DFT results

Crystal, Space group, measured, Theory, Remark, Heat of formation [eV per atom]
rhombohedral Ba3Cd3SbAs2H3, R3, -, PET-OMAD-S (machine-learned potential), -, -0.65
rhombohedral Zr2InS, R3m, -, PBEsol, -, -1.03
tetragonal Ta2Ni4Al3Ge3, I4/mmm, -, SCAN+rVV10, -, -0.38
trigonal LiNi2Au9, P-3m1, -, MACE-MPA-0 (machine-learned potential), -, -0.06
Sn4PbSeTe4, Cm, -, PBEsol, -, -0.33
tetragonal Ga4PAs2Sb, I-4, -, LDA, -, -0.27
TaNbCo4Al6, I4/mmm, -, r2SCAN+rVV10, -, -0.46
trigonal Na2LiIrBr6, P-3m1, -, r2SCAN, -, -1.25
tetragonal RbAgGe2, P4/mmm, -, r2SCAN, -, 0.37
monoclinic Y3LuGaB3, Cm, -, PBEsol, -, -0.32
rhombohedral Nb3SeS5, R3, -, rVV10, -, -1.08
ilmenite-type ZnTiO3, R-3, "formation enthalpy -309.1 kcal/mol, or -2.681 eV/atom (298 K)", HSE06, doubtful: it includes the strain energy of another functional's geometry, -2.54